Simulation summary

amorphous-phase SiO2, one NO molecule, most favorable site in one cell, center to nearest glass atom 3.19 Å before insertion, shortest contact after insertion 2.97 Å for N–O by r2SCAN on r2SCAN+rVV10 geometries (remark: not checked against measurements; a learned potential made the glass; the search can miss sites where the gas takes an electron or reacts) -> solution energy (from the free gas, negative if bound) -0.13 eV
amorphous HfSiO4, one triplet O2 molecule, at one cell's lowest site, centred 2.68 Å from the nearest atom of the undisturbed glass, closest contact O to O 2.68 Å by PBE0-D3(BJ) on r2SCAN+rVV10 geometries (remark: not checked against measurements; a learned potential made the glass; the search can miss sites where the gas takes an electron or reacts) -> solution energy (from the free gas, negative if bound) 0.00 eV
interstitially incorporated Cu in amorphous LaAlO3, for q = 0, averaged over cells with only the lowest-energy site of each counted by PBEsol on r2SCAN geometries (remark: not checked against measurements; a learned potential made the glass; charge or spin leaves the guest in some cells) -> solution energy (against bulk Cu) 2.44 eV, solution energy (against a free Cu atom) -1.63 eV
NiAl (Pm-3m), interstitial N, most stable site, N taken from N2 gas by PBEsol on rescaled r2SCAN geometries (remark: not checked against measurements) -> solution energy (without zero-point energy) 1.29 eV, solution energy (with zero-point energy from r2SCAN) 1.31 eV
interstitially incorporated Cu in amorphous As2Se3, for q = 0, averaged over cells with only the lowest-energy site of each counted by PBEsol on r2SCAN geometries (remark: not checked against measurements; a learned potential made the glass; the guest binds to a flaw of the glass in some cells) -> solution energy (against bulk Cu) 0.09 eV, solution energy (against a free Cu atom) -3.98 eV
amorphous Si44N62H26 (a model of SiN:H at 20 at.% H concentration), one Xe atom, most favorable site in one cell, center to nearest glass atom 0.73 Å before insertion, shortest contact after insertion 2.42 Å for Xe–H by rev-vdW-DF2 on r2SCAN+rVV10 geometries (remark: not checked against measurements; the glass is a bond-switching model; counted from a lower form of the glass) -> solution energy (from the free gas, negative if bound) 0.84 eV
hydrogenated amorphous silicon (a-Si:H) containing 10% hydrogen (H12Si108 supercell), one triplet O2 molecule, most favorable site in one cell, center to nearest glass atom 2.67 Å before insertion, shortest contact after insertion 2.56 Å for O–H by PBE0-D3(BJ) on r2SCAN+rVV10 geometries (remark: not checked against measurements; a learned potential made the glass; the search can miss sites where the gas takes an electron or reacts; for the intact gas, which may also react with the glass) -> solution energy (from the free gas, negative if bound) -0.20 eV
amorphous-phase Si4O5N2, one H2O molecule, most favorable site in one cell, center to nearest glass atom 2.36 Å before insertion, shortest contact after insertion 1.34 Å for H–O by r2SCAN+rVV10 (remark: not checked against measurements; a learned potential made the glass; bonds of the glass change; for the intact gas, which may also react with the glass) -> solution energy (from the free gas, negative if bound) -1.16 eV, zero-point correction to the solution energy 0.10 eV
Ti5Si3 (P63/mcm, hexagonal), Mo dopant on a Si site by RPBE on r2SCAN geometries (remark: not checked against measurements) -> solution energy (against bulk Mo and bulk Si) 2.96 eV
interstitially incorporated La in amorphous Ta36Si14N50, largest interstitial voids as initial sites, relaxed, arithmetic mean over sites by RPBE on r2SCAN geometries (remark: not checked against measurements; a learned potential made the glass; the glass settled further at some sites) -> solution energy (against bulk La) -1.22 eV
TaB2 (P6/mmm, hexagonal), Co dopant on a Ta site by PBEsol on r2SCAN geometries (remark: not checked against measurements) -> solution energy (against bulk Co and bulk Ta) 1.18 eV
Si22C22O33H66 supercell representing low-k OSG (SiCOH) with one terminal methyl per Si, one NH3 molecule, most favorable site in one cell, center to nearest glass atom 2.37 Å before insertion, shortest contact after insertion 2.27 Å for H–O by r2SCAN on r2SCAN+rVV10 geometries (remark: not checked against measurements; the glass is a bond-switching model) -> solution energy (from the free gas, negative if bound) -0.22 eV
RuAl (Pm-3m, cubic), Zn dopant on a Ru site, Δμ_i ≤ 0 and vacancy E_f ≥ 0 as the only bounds on the rich limits, no limits from other compounds by PBEsol on r2SCAN geometries (remark: not checked against measurements) -> solution energy (Ru-rich, Zn from bulk Zn) 0.42 eV, solution energy (Al-rich, Zn from bulk Zn) -0.84 eV
interstitially incorporated Rh in amorphous SiO2, q = +1 e, Fermi level in mid-gap, arithmetic mean over the global-minimum sites of the cells by PBEsol on r2SCAN geometries (remark: not checked against measurements; a learned potential made the glass) -> solution energy (against bulk Rh) 4.72 eV, solution energy (against a free Rh atom) -1.95 eV
interstitially incorporated Co in amorphous HfSiO4, q = +3 e, Fermi level in mid-gap, arithmetic mean over the global-minimum sites of the cells by r2SCAN (remark: not checked against measurements; a learned potential made the glass) -> solution energy (against bulk Co) 3.09 eV, solution energy (against a free Co atom) -1.54 eV
SiO2 glass with six Si atoms per OH group (represented by Si36O75H6), one HF molecule, most favorable site in one cell, center to nearest glass atom 2.38 Å before insertion, shortest contact after insertion 1.56 Å for H–O by rev-vdW-DF2 on r2SCAN+rVV10 geometries (remark: not checked against measurements; the glass is a bond-switching model) -> solution energy (from the free gas, negative if bound) -0.72 eV
Ru (P63/mmc, hexagonal), substitutional Cu impurity by RPBE on r2SCAN geometries (remark: not checked against measurements) -> solution energy (against bulk Cu) 0.89 eV
ZrB2 (P6/mmm, hexagonal), interstitial Co atom by PBEsol on r2SCAN geometries (remark: not checked against measurements; may not be converged with the cell's size; it pushes an atom of B off its site) -> solution energy (against bulk Co) 6.25 eV
W2C (P-31m), Si on W's site, rich limits set by the pure elements or spontaneous vacancies, ignoring other compounds by optB86b-vdW on r2SCAN geometries (remark: not checked against measurements) -> solution energy (W-rich, Si from bulk Si) 1.86 eV, solution energy (C-rich, Si from bulk Si) 1.78 eV
TaSi2 (P6222), Mg on Ta's site by r2SCAN (remark: not checked against measurements) -> solution energy (against bulk Mg and bulk Ta) 2.79 eV
Ru2Al3 (I4/mmm, tetragonal), interstitial Cl atom, energetically preferred site, Cl with 2 Al and 4 Ru neighbors, HCl as the Cl source, H2 released by r2SCAN+rVV10 on rescaled r2SCAN geometries (remark: not checked against measurements) -> solution energy (without zero-point energy) 5.04 eV, solution energy (with zero-point energy from r2SCAN) 5.06 eV
fluorosilicate glass (SiOF) with 7% F (modelled as Si36F8O68), one Kr atom, at one cell's lowest site, centred 2.99 Å from the nearest atom of the undisturbed glass, closest contact Kr to F 3.12 Å by r2SCAN+rVV10 (remark: not checked against measurements; the glass is a bond-switching model) -> solution energy (from the free gas, negative if bound) -0.28 eV, zero-point correction to the solution energy 0.01 eV
an extra Mo atom in amorphous GeO2, charge +1, Fermi level at mid-gap, mean over cells' lowest sites by r2SCAN (remark: not checked against measurements; a learned potential made the glass) -> solution energy (against bulk Mo) -0.80 eV, solution energy (against a free Mo atom) -6.42 eV
interstitially incorporated Re in amorphous Ta4N5, largest interstitial voids as initial sites, relaxed, arithmetic mean over sites by PBEsol on r2SCAN geometries (remark: not checked against measurements; a learned potential made the glass; the glass settled further at some sites) -> solution energy (against bulk Re) 1.46 eV
Mo (Im-3m, cubic), bound vacancy–boron pair, B–Mo coordination number 13, vacancy formation term included, B chemical potential of α-rhombohedral boron by RPBE on rescaled r2SCAN geometries (remark: not checked against measurements) -> solution energy (without zero-point energy) 1.95 eV
organosilicate glass (SiCOH) with two methyl groups to three Si (modelled as Si27C18O45H54), one NO molecule, at one cell's lowest site, centred 3.09 Å from the nearest atom of the undisturbed glass, closest contact O to H 2.63 Å by rev-vdW-DF2 on r2SCAN+rVV10 geometries (remark: not checked against measurements; the glass is a bond-switching model; the search can miss sites where the gas takes an electron or reacts) -> solution energy (from the free gas, negative if bound) -0.29 eV
NiSi (Pnma), Y on Si's site by RPBE on r2SCAN geometries (remark: not checked against measurements) -> solution energy (against bulk Y and bulk Si) 1.05 eV
an extra Be atom in hydrogenated amorphous silicon carbonitride (SiCN:H) with 39% H, charge +1, Fermi level at mid-gap, mean over cells' lowest sites by r2SCAN+rVV10 on r2SCAN geometries (remark: not checked against measurements; the glass is a bond-switching model; charge or spin leaves the guest in some cells) -> solution energy (against bulk Be) 1.26 eV, solution energy (against a free Be atom) -2.62 eV
OSG (SiCOH) with a Si-CH2-Si to Si-O-Si ratio of 1:3 (Si32C16O48H32 cell), one NH3 molecule, energetically preferred site in one glass model, centered 2.08 Å from the nearest atom of the unperturbed network, closest approach H–H at 2.28 Å by r2SCAN+rVV10 (remark: not checked against measurements; the glass is a bond-switching model) -> solution energy (from the free gas, negative if bound) -0.44 eV, zero-point correction to the solution energy 0.06 eV
Al3Sc (Pm-3m), Ni on Al's site, rich limits set by the pure elements or spontaneous vacancies, ignoring other compounds by optB86b-vdW on r2SCAN geometries (remark: not checked against measurements) -> solution energy (Al-rich, Ni from bulk Ni) -0.29 eV, solution energy (Sc-rich, Ni from bulk Ni) -0.93 eV
Ta2N (P-31m, trigonal), interstitial O atom, lowest-energy site, O referenced to H2O with H2 as by-product by r2SCAN+rVV10 on rescaled r2SCAN geometries (remark: not checked against measurements) -> solution energy (without zero-point energy) 0.56 eV, solution energy (with zero-point energy from r2SCAN) 0.33 eV
interstitial Al in amorphous SiBCN containing 8% H, q = +3 e, Fermi level in mid-gap, arithmetic mean over the global-minimum sites of the cells by PBEsol on r2SCAN geometries (remark: not checked against measurements; the glass is a bond-switching model; the guest binds to a flaw of the glass in some cells; the glass settled further in some cells; this method may prefer other sites) -> solution energy (against bulk Al) 0.45 eV, solution energy (against a free Al atom) -3.36 eV